Li2IrAl2 (R-3m) by r2SCAN meta-GGA -> ρ$_{calc}$ 6.03 g cm⁻³, cohesive energy per atom 4.11 eV per atom, electronic DOS g(E$_{F}$) 0.205 per eV per atom
A-type neodymia by HSE06 hybrid DFT (remark: 4f levels left out) -> calculated minimum vertical gap between the valence and conduction bands 5.67 eV [experimental value: Nd2O3 (C-form, Ia-3): optical gap = 4.0 eV (film, 298 K, UV absorption edge)]
Sc$_{3}$O$_{4}$(001) slab (Cmcm) by r2SCAN meta-GGA -> work function Φ 3.7 eV
Re$_{2}$B$_{2}$C (P6$_{3}$/mmc) by r2SCAN meta-GGA (remark: with spin-orbit coupling) -> formation energy ΔE$_{cp}$ relative to the most competing phases 67 meV/atom
Yb$_{2}$HfTa$_{2}$C$_{5}$ (P2/m) by r2SCAN meta-GGA -> formation energy -0.6 eV per atom
YGaS2 (R-3m) by HSE06 hybrid DFT -> calculated minimum vertical gap between the valence and conduction bands 2.48 eV, calculated band gap in the presence of spin-orbit coupling 1.36 eV
Hg$_{4}$Ti$_{6}$Ta$_{4}$O$_{25}$ (P2) by r2SCAN+U -> calculated minimum vertical gap between the valence and conduction bands 2.29 eV
Cs$_{7}$CuSn$_{8}$I$_{8}$O$_{48}$ (P3) by r2SCANh -> calculated bandgap energy 1.7 eV